[r2SCAN] epsilon-Ag3Sn (Pmmn, no. 59), (001) slab: surface formation energy = 0.7 J/m^2
[r2SCAN] phi-Mn3Al10, (10-10) slab: surface formation energy = 1.4 J/m^2